{"compound": "hexagonal lanthanum oxide", "system": "+0.75% uniaxial strain along [1-100]", "method": "PBEsol", "min. optical phonon freq. at Γ (imag. as negative) [cm⁻¹]": 103.7}
{"compound": "Mn3RhN", "space_group": "#221", "system": "at 6 GPa", "method": "PBE", "min. optical phonon freq. at Γ (imag. as negative) [cm⁻¹]": -105.5}
{"compound": "AlYO3", "space_group": "#156", "method": "vdW-DF-cx", "min. optical phonon freq. at Γ (imag. as negative) [cm⁻¹]": 149.9}
{"compound": "β-tin telluride", "system": "-3% biaxial strain in the (001) plane", "method": "PBE", "min. optical phonon freq. at Γ (imag. as negative) [cm⁻¹]": -27.64}
{"compound": "LiC", "space_group": "Immm", "system": "+3% biaxial strain in the (010) plane", "method": "PBEsol", "min. optical phonon freq. at Γ (imag. as negative) [cm⁻¹]": 252.9, "ε∞ (isotropic average)": 3.309, "mean long-wavelength refractive index": 1.819}
{"compound": "In2GaSb3", "space_group": "#44", "method": "PBEsol", "min. optical phonon freq. at Γ (imag. as negative) [cm⁻¹]": 39.21}
{"compound": "LaScTaNbO8", "space_group": "#3", "method": "MACE-MPA-0 (machine-learned potential)", "min. optical phonon freq. at Γ (imag. as negative) [cm⁻¹]": 70.65}
{"compound": "HgZnS2", "space_group": "#186", "method": "Stillinger-Weber (force field)", "min. optical phonon freq. at Γ (imag. as negative) [cm⁻¹]": 39.01}
{"compound": "HfWSi4", "space_group": "#38", "method": "MACE-MPA-0 (machine-learned potential)", "min. optical phonon freq. at Γ (imag. as negative) [cm⁻¹]": 54.66}
{"compound": "layered hexagonal aluminum nitride", "system": "at 10 GPa", "method": "PBEsol", "min. optical phonon freq. at Γ (imag. as negative) [cm⁻¹]": 343.9}
{"compound": "Ga7AlBi8", "space_group": "P-4m2", "method": "PET-OMat-S (machine-learned potential)", "min. optical phonon freq. at Γ (imag. as negative) [cm⁻¹]": 21.51}
{"compound": "Ga5BAsSb5", "space_group": "#25", "method": "PET-OMat-S (machine-learned potential)", "min. optical phonon freq. at Γ (imag. as negative) [cm⁻¹]": 27.36}
{"compound": "InAl5As6", "space_group": "P3m1", "system": "+3.6% shear strain between [1-100] and [11-20]", "method": "PBEsol", "min. optical phonon freq. at Γ (imag. as negative) [cm⁻¹]": 34.97}
{"compound": "LiMgC12", "space_group": "P6/mmm", "method": "r2SCAN", "min. optical phonon freq. at Γ (imag. as negative) [cm⁻¹]": 95.08}
{"compound": "cubic barium titanate", "space_group": "#221", "experiment": "BaTiO3 (P4mm): electronic permittivity 5.76 (approximate, square of visible refractive index 2.4)", "method": "PBEsol", "min. optical phonon freq. at Γ (imag. as negative) [cm⁻¹]": -197.5, "ε∞ (isotropic average)": 6.796}
{"compound": "copper aluminum oxide (CuAlO2)", "space_group": "#123", "method": "LDA", "min. optical phonon freq. at Γ (imag. as negative) [cm⁻¹]": -353.1}
{"compound": "TaS2", "system": "sheet", "method": "PET-OMAD-S (machine-learned potential)", "min. optical phonon freq. at Γ (imag. as negative) [cm⁻¹]": 225.7}
{"compound": "LiOsPb2O6", "space_group": "#225", "method": "PBE", "min. optical phonon freq. at Γ (imag. as negative) [cm⁻¹]": -143.6}
{"compound": "cobalt distannide (CoSn2)", "space_group": "#140", "system": "-1.5% biaxial strain in the (001) plane", "method": "PET-OMat-S (machine-learned potential)", "min. optical phonon freq. at Γ (imag. as negative) [cm⁻¹]": 98.48}
{"compound": "CuAu-ordered GaAlAs2", "space_group": "#115", "method": "MACE-MPA-0 (machine-learned potential)", "min. optical phonon freq. at Γ (imag. as negative) [cm⁻¹]": 92.75}
{"compound": "titanium orthosilicate (TiSiO4)", "space_group": "#216", "system": "+1.5% biaxial strain in the (001) plane, other dimensions held", "method": "PBE", "min. optical phonon freq. at Γ (imag. as negative) [cm⁻¹]": 102.6, "ε∞ (isotropic average)": 2.624, "mean long-wavelength refractive index": 1.620, "double refraction (ne − no)": -0.009}
{"compound": "ZrSnSe4", "space_group": "#115", "method": "SevenNet-l3i5 (machine-learned potential)", "min. optical phonon freq. at Γ (imag. as negative) [cm⁻¹]": 40.74}
{"compound": "germanium telluride (GeTe)", "system": "two-dimensional crystal, +0.5% biaxial strain in its plane", "method": "PBEsol", "min. optical phonon freq. at Γ (imag. as negative) [cm⁻¹]": 54.94}
{"compound": "titanium (Ti)", "space_group": "#191", "method": "PBE", "min. optical phonon freq. at Γ (imag. as negative) [cm⁻¹]": 135.3}
{"compound": "Mn2CoNi", "space_group": "#47", "method": "PET-OMat-S (machine-learned potential)", "remark": "not the ground state", "min. optical phonon freq. at Γ (imag. as negative) [cm⁻¹]": 176.2}
{"compound": "SnSi4Ge5", "space_group": "#119", "method": "PBEsol", "min. optical phonon freq. at Γ (imag. as negative) [cm⁻¹]": 49.22}
{"compound": "zirconium germanate (ZrGeO4)", "space_group": "#119", "method": "rigid-ion Morse (force field)", "remark": "doubtful: it relaxed to a cell whose proportions differ from the given one's by over 8%", "min. optical phonon freq. at Γ (imag. as negative) [cm⁻¹]": 162.8}
{"compound": "Pb2AuTaO6", "space_group": "#225", "method": "SevenNet-l3i5 (machine-learned potential)", "min. optical phonon freq. at Γ (imag. as negative) [cm⁻¹]": -189.8}
{"compound": "zinc-blende iron mononitride", "space_group": "#216", "system": "+1% biaxial strain in the (001) plane", "method": "r2SCAN", "min. optical phonon freq. at Γ (imag. as negative) [cm⁻¹]": 649.0}
{"compound": "Y3Sc3FeSb2", "space_group": "#38", "method": "PET-OMat-S (machine-learned potential)", "min. optical phonon freq. at Γ (imag. as negative) [cm⁻¹]": 66.48}
{"compound": "KYHf2O6", "space_group": "#38", "method": "MACE-MPA-0 (machine-learned potential)", "min. optical phonon freq. at Γ (imag. as negative) [cm⁻¹]": -51.23}
{"compound": "boron phosphide (BP)", "space_group": "#187", "method": "r²SCAN+rVV10", "min. optical phonon freq. at Γ (imag. as negative) [cm⁻¹]": 41.35}